## S diffusion along the Σ5 (310)[001] symmetric tilt grain boundary in fcc Au
r²SCAN results
remark: this method missed its lab check; may depend on the cell's width
migration barrier of the pair of substitutional S and a vacancy on Au sites (along [1-30]): 0.64 eV